Q: What does rev-vdW-DF2 with spin-orbit coupling give for a bilayer of GaSe-type In2SeTe (Se-In-In-Te from the bottom) on GaSe-type In2SeTe (Te-In-In-Se from the bottom) in AbbA BccB stacking (sites lettered from the bottom, anions in capitals) (remark: not checked against measurements)?
A: The valence band edge E_v at the zone centre relative to the vacuum above the top surface is -5.168 eV, the share of the VBM partial charge density in layer 1 from the bottom is 100 %, the share of the VBM partial charge density in layer 2 from the bottom is 0.00 %, the conduction band edge at Γ with respect to the vacuum level above the slab is -4.554 eV, the proportion of the conduction-band-edge state localised in layer 1 from the bottom is 44 % and the proportion of the conduction-band-edge state localised in layer 2 from the bottom is 56 %.